Computed values

| Crystal | Space group | Method | Result |
|---|---|---|---|
| HfTi2Sn | No. 63 | DFT-r2SCAN | nearest-neighbour Ti–Ti distance 2.81 Å; NN Ti–Sn separation 2.90 Å; NN Hf–Sn separation 2.91 Å |
| CuGa2Se3Cl | Cm | r2SCAN+rVV10 | volume 23.6 Å3/atom |
| La2Co9Al | No. 65 | DFT-r2SCAN | ρλ along the worst axis 18.1 ×10⁻¹⁶ Ω m²; spin polarisation of the current 47 % |
| TaMoB2 | No. 38 | DFT-r2SCAN | volume 10.8 Å3/atom |
| C18H36La2O18S6 | No. 2 | r2SCAN + SOC | spin splitting ΔE_VB 0.00 meV; valence-band spin-splitting coefficient α 0.00 eV Å; spin-splitting energy ΔE (CB) 0.00 meV; SOC-induced spin-splitting parameter α (conduction band) 0.00 eV Å |
| Ca2PtSi2 | No. 127 | DFT-r2SCAN | average net Bader charge per Ca atom 1.32 e; average net Bader charge per Pt atom -1.51 e; average net Bader charge per Si atom -0.56 e |
| FrCeS2 | No. 166 | r2SCAN+rVV10 shifted to the HSE06 gap | refractive index n (λ → ∞) 2.04; high-frequency dielectric constant ε_∞ 4.15; n(589 nm) 2.10; long-wavelength refractive-index anisotropy 0.062; optical birefringence at 589 nm 0.073; reciprocal dispersive power 21 |
| La3Pt4Ga7 | No. 12 | DFT-r2SCAN | average net Bader charge per La atom 1.55 e; average net Bader charge per Pt atom -1.43 e; average net Bader charge per Ga atom 0.15 e |